crystal, symmetry, method, result
tetragonal LaCuIn5, P4/mmm, r²SCAN, imaginary part of the interband dielectric function at 0.5 eV 108; imaginary part of the interband dielectric function at 0.75 eV 67; imaginary part of the interband dielectric function at 1 eV 33; imaginary part of the interband dielectric function at 1.25 eV 34; imaginary part of the interband dielectric function at 1.5 eV 33; imaginary part of the interband dielectric function at 2 eV 22
tetragonal Cu5AuGe2, I4/mmm, r²SCAN, imaginary part of the interband dielectric function at 0.5 eV 63; imaginary part of the interband dielectric function at 0.75 eV 36; imaginary part of the interband dielectric function at 1 eV 38; imaginary part of the interband dielectric function at 1.25 eV 23; imaginary part of the interband dielectric function at 1.5 eV 12; imaginary part of the interband dielectric function at 2 eV 5.3
orthorhombic Y6MgRu5, Immm, r²SCAN, imaginary part of the interband dielectric function at 0.5 eV 72; imaginary part of the interband dielectric function at 0.75 eV 50; imaginary part of the interband dielectric function at 1 eV 37; imaginary part of the interband dielectric function at 1.25 eV 22; imaginary part of the interband dielectric function at 1.5 eV 18; imaginary part of the interband dielectric function at 2 eV 13
TiNiPd, C2/m, r²SCAN, imaginary part of the interband dielectric function at 0.5 eV 61; imaginary part of the interband dielectric function at 0.75 eV 34; imaginary part of the interband dielectric function at 1 eV 25; imaginary part of the interband dielectric function at 1.25 eV 17; imaginary part of the interband dielectric function at 1.5 eV 16; imaginary part of the interband dielectric function at 2 eV 22
Sc2CoCuC, P4/mmm, r²SCAN, imaginary part of the interband dielectric function at 3 eV 9.4; imaginary part of the interband dielectric function at 5 eV 7.9
orthorhombic K2LiTlSb2, Ibam, r2SCAN+rVV10, imaginary part of the interband dielectric function at 3 eV 7.6; imaginary part of the interband dielectric function at 5 eV 6.9
hexagonal Zr5AgPb3, P6_3/mcm, r²SCAN, imaginary part of the interband dielectric function at 3 eV 14; imaginary part of the interband dielectric function at 5 eV 13
YHfIn6, P4/mmm, r²SCAN, imaginary part of the interband dielectric function at 3 eV 13; imaginary part of the interband dielectric function at 5 eV 8.2
trigonal LaMgIrO6, P312, r²SCAN, imaginary part of the interband dielectric function at 3 eV 2.7; imaginary part of the interband dielectric function at 5 eV 0.26
cubic MnCo3H4, Pm-3m, r²SCAN, imaginary part of the interband dielectric function at 3 eV 12; imaginary part of the interband dielectric function at 5 eV 4.8
orthorhombic Ba2Sb3, Immm, r2SCAN+rVV10, imaginary part of the interband dielectric function at 3 eV 11; imaginary part of the interband dielectric function at 5 eV 6.5
tetragonal YHfAl, P4/nmm, r²SCAN, imaginary part of the interband dielectric function at 3 eV 9.1; imaginary part of the interband dielectric function at 5 eV 5.4
tetragonal PtBi4, I4_1/a, r2SCAN+rVV10, imaginary part of the interband dielectric function at 3 eV 16; imaginary part of the interband dielectric function at 5 eV 6.5
monoclinic Th6Sb3AsP2, C2/m, r2SCAN+rVV10, imaginary part of the interband dielectric function at 3 eV 11; imaginary part of the interband dielectric function at 5 eV 8.0
orthorhombic Sr3Pd3In8, Immm, r²SCAN, imaginary part of the interband dielectric function at 0.5 eV 43; imaginary part of the interband dielectric function at 0.75 eV 33; imaginary part of the interband dielectric function at 1 eV 32; imaginary part of the interband dielectric function at 1.25 eV 32; imaginary part of the interband dielectric function at 1.5 eV 29; imaginary part of the interband dielectric function at 2 eV 22
ScCu2, I4/mmm, r²SCAN, imaginary part of the interband dielectric function at 0.5 eV 13; imaginary part of the interband dielectric function at 0.75 eV 11; imaginary part of the interband dielectric function at 1 eV 16; imaginary part of the interband dielectric function at 1.25 eV 19; imaginary part of the interband dielectric function at 1.5 eV 14; imaginary part of the interband dielectric function at 2 eV 15